Calculated properties

* GdZn3As3 (P63/mmc): r²SCAN field gradient Vzz (Gd) 4.23 ×10²¹ V/m², field gradient's asymmetry (Gd) 0.03, quadrupole coupling size (Gd) 130 MHz, highest NQR line (Gd) 65.0 MHz
* tetragonal intermetallic Fe5Rh2Pt (No. 139): r²SCAN magnetisation 2.00 T, spin polarisation at Fermi level -63 %
* monoclinic La4N2Te2Se (No. 12): r²SCAN+rVV10 shifted to the HSE06 gap refractive index at 589 nm (along b) 2.54, refractive index at 589 nm (at 4° from c) 2.98, refractive index at 589 nm (nearly perpendicular to the bc plane) 3.11
* V4W2Al3C3 (C2/c): r²SCAN wavelength (dip in reflectance) 560 nm, reflectance (dip in reflectance) 39 %